DFT results

Task: estimate the DFT-LDA result for LaScO3 (perovskite) ((110) film at +2% biaxial strain, space group Pnma) (remark: not checked against measurements).
Answer: strain energy relative to the stress-free cell 29.8 meV per formula unit and mean in-plane stress (positive if tensile) 4.1 GPa

Q: What does DFT (PBEsol) give for Sr3Zr2O7 in the Ruddlesden-Popper structure ((001) film at -2% biaxial strain, space group Cmc21) (remark: not checked against measurements)?
A: The strain energy relative to the stress-free cell is 87.6 meV per formula unit and the mean in-plane stress (positive if tensile) is -3.9 GPa.

Q: What does DFT-LDA give for rutile TiO2 ((101) film at -2% biaxial strain, space group P21/c) (remark: not checked against measurements)?
A: The strain energy relative to the stress-free cell is 31.1 meV per formula unit and the mean in-plane stress (positive if tensile) is -8.5 GPa.

Q: What does DFT (PBEsol) give for rock-salt MgO with 4 Be for Mg in 16 formula units (one quasi-random cell, (111) film clamped to the lattice of TiN, space group P1) (remark: not checked against measurements; for one orientation of the dopants)?
A: The strain energy relative to the stress-free cell is 1.6 meV per formula unit, the mean in-plane stress (positive if tensile) is 2.1 GPa and the imposed biaxial strain (positive if tensile) is 0.69 %.

Q: What does DFT-LDA give for rutile TiO2 with 2 Ti replaced by Al and 1 oxygen vacancy in a supercell of 16 formula units (lowest arrangement found, (110) film clamped to the lattice of IrO2, space group Cm) (remark: not checked against measurements; the rutile cell can't hold a distortion that may lower it; for one orientation of the dopants)?
A: The strain energy relative to the stress-free cell is 157.9 meV per formula unit, the mean in-plane stress (positive if tensile) is 9.7 GPa, the strain imposed on the film's plane through the basal lattice constant (positive if tensile) is -2.13 % and the strain imposed on the film's plane through lattice constant c (positive if tensile) is 7.81 %.

Q: What does DFT (PBEsol) give for rutile TiO2 with 1 Al for Ti and 1 interstitial H in 8 formula units (lowest arrangement found, (001) film at 0% biaxial strain, space group P1) (remark: not checked against measurements)?
A: The strain energy relative to the stress-free cell is 0.0 meV per formula unit and the mean in-plane stress (positive if tensile) is 0.0 GPa.

Q: What does r2SCAN+rVV10 give for rutile-structured TiO2 with Ti-site Sn substitution (1 in 8 f.u.) ((001) film at -2% biaxial strain, space group Immm) (remark: not checked against measurements; functionals give different space groups)?
A: The strain energy relative to the stress-free cell is 29.7 meV per formula unit and the mean in-plane stress (positive if tensile) is -7.9 GPa.

Q: What does r2SCAN+rVV10 give for perovskite CaTiO3 ((001) film clamped to the lattice of SrRuO3, space group Pmn21) (remark: not checked against measurements)?
A: The strain energy relative to the stress-free cell is 68.7 meV per formula unit, the mean in-plane stress (positive if tensile) is 6.5 GPa and the imposed biaxial strain (positive if tensile) is 2.65 %.

Q: What does DFT-LDA give for rutile TiO2 codoped with 1 Al_Ti and 1 F_O per 8 f.u. (lowest arrangement found, (001) film at +2% biaxial strain, space group Cm) (remark: not checked against measurements)?
A: The strain energy relative to the stress-free cell is 25.8 meV per formula unit and the mean in-plane stress (positive if tensile) is 6.5 GPa.

Task: estimate the DFT (PBEsol) result for Sr3Ti2O7 in the Ruddlesden-Popper structure ((001) film at -2% biaxial strain, space group Ccce) (remark: not checked against measurements).
Answer: strain energy relative to the stress-free cell 120.1 meV per formula unit and mean in-plane stress (positive if tensile) -5.9 GPa

Q: What does r2SCAN+rVV10 give for rutile TiO2 with 2 Ti replaced by Al and 1 oxygen vacancy in a supercell of 16 formula units (lowest arrangement found, (100) film at 0% biaxial strain, space group Fmm2) (remark: not checked against measurements; functionals give different space groups)?
A: The strain energy relative to the stress-free cell is 0.0 meV per formula unit and the mean in-plane stress (positive if tensile) is 0.0 GPa.

Q: What does DFT (PBEsol) give for rutile TiO2 with 2 Ti replaced by Al and 1 oxygen vacancy in a supercell of 8 formula units (lowest arrangement found, (110) film strained 50% of the way to the lattice of RuO2, space group Cm) (remark: not checked against measurements)?
A: The strain energy relative to the stress-free cell is 16.9 meV per formula unit, the mean in-plane stress (positive if tensile) is 3.3 GPa, the strain imposed on the film's plane through the basal lattice constant (positive if tensile) is -0.90 % and the strain imposed on the film's plane through lattice constant c (positive if tensile) is 2.48 %.

Task: estimate the r2SCAN+rVV10 result for rutile TiO2 with 2 Ti replaced by Sc and 1 oxygen vacancy in a supercell of 8 formula units (lowest arrangement found, (110) film clamped to the lattice of SnO2, space group Cm) (remark: not checked against measurements; for one orientation of the dopants).
Answer: strain energy relative to the stress-free cell 120.7 meV per formula unit, mean in-plane stress (positive if tensile) 13.6 GPa, strain imposed on the film's plane through the basal lattice constant (positive if tensile) 2.37 % and strain imposed on the film's plane through lattice constant c (positive if tensile) 4.79 %

Q: What does r2SCAN+rVV10 give for TiO2 in the rutile structure ((101) film clamped to the lattice of IrO2, space group P21/c) (remark: not checked against measurements)?
A: The strain energy relative to the stress-free cell is 9.0 meV per formula unit, the mean in-plane stress (positive if tensile) is -3.2 GPa, the strain imposed on the film's plane through the basal lattice constant (positive if tensile) is -2.40 % and the strain imposed on the film's plane through lattice constant c (positive if tensile) is 7.12 %.

Q: What does r2SCAN+rVV10 give for perovskite-phase SrTiO3 with La occupying 1 of the Sr sites and Al occupying 1 of the Ti sites in 4 formula units (lowest arrangement found, (001) film at 0% biaxial strain, space group P1) (remark: not checked against measurements; for one orientation of the dopants)?
A: The strain energy relative to the stress-free cell is 1.4 meV per formula unit and the mean in-plane stress (positive if tensile) is 1.1 GPa.

Q: What does r2SCAN+rVV10 give for CaTiO3 (perovskite) ((001) film at -2% biaxial strain, space group Pm) (remark: not checked against measurements)?
A: The strain energy relative to the stress-free cell is 49.8 meV per formula unit and the mean in-plane stress (positive if tensile) is -7.3 GPa.

Task: estimate the DFT-LDA result for rutile-structured TiO2 with Ti-site Hf substitution (1 in 8 f.u.) ((110) film at 0% biaxial strain, space group C2/m) (remark: not checked against measurements; for one orientation of the dopants).
Answer: strain energy relative to the stress-free cell 0.0 meV per formula unit and mean in-plane stress (positive if tensile) 0.0 GPa

Task: estimate the r2SCAN+rVV10 result for TiO2 in the rutile structure ((001) film strained 25% of the way to the lattice of MoO2, space group I212121) (remark: not checked against measurements; its symmetry isn't settled).
Answer: strain energy relative to the stress-free cell 14.8 meV per formula unit, mean in-plane stress (positive if tensile) 4.8 GPa and imposed biaxial strain (positive if tensile) 1.44 %

Task: estimate the DFT (PBEsol) result for rutile TiO2 with 2 Ti replaced by Al and 1 oxygen vacancy in a supercell of 16 formula units (lowest arrangement found, (110) film strained 50% of the way to the lattice of MoO2, space group Cm) (remark: not checked against measurements; the rutile cell can't hold a distortion that may lower it; for one orientation of the dopants).
Answer: strain energy relative to the stress-free cell 41.0 meV per formula unit, mean in-plane stress (positive if tensile) -0.3 GPa, strain imposed on the film's plane through the basal lattice constant (positive if tensile) 2.90 % and strain imposed on the film's plane through lattice constant c (positive if tensile) -2.72 %

Task: estimate the r2SCAN+rVV10 result for TiO2 in the rutile structure ((110) film strained 25% of the way to the lattice of WO2, space group Imma) (remark: not checked against measurements).
Answer: strain energy relative to the stress-free cell 14.2 meV per formula unit, mean in-plane stress (positive if tensile) -0.7 GPa, strain imposed on the film's plane through the basal lattice constant (positive if tensile) 1.65 % and strain imposed on the film's plane through lattice constant c (positive if tensile) -1.51 %

Task: estimate the r2SCAN+rVV10 result for Hf-alloyed SrTiO3 perovskite with 1 Hf on the Ti sublattice per 4 formula units ((001) film at -1% biaxial strain, space group P4) (remark: not checked against measurements; functionals give different space groups; for one orientation of the dopants).
Answer: strain energy relative to the stress-free cell 2.2 meV per formula unit and mean in-plane stress (positive if tensile) -1.4 GPa

Q: What does DFT-LDA give for Si-doped anatase TiO2 (1 Si replacing Ti per 8 f.u.) ((101) film at 0% biaxial strain, space group P-42m) (remark: not checked against measurements)?
A: The strain energy relative to the stress-free cell is 0.0 meV per formula unit and the mean in-plane stress (positive if tensile) is 0.0 GPa.

Task: estimate the DFT (PBEsol) result for CaZrO3 (perovskite) ((001) film at +2% biaxial strain, space group P21/m) (remark: not checked against measurements).
Answer: strain energy relative to the stress-free cell 49.6 meV per formula unit and mean in-plane stress (positive if tensile) 6.1 GPa

Q: What does DFT-LDA give for BaSnO3 (perovskite) ((001) film at +1% biaxial strain, space group Fmmm) (remark: not checked against measurements; its symmetry isn't settled)?
A: The strain energy relative to the stress-free cell is 13.1 meV per formula unit and the mean in-plane stress (positive if tensile) is 3.1 GPa.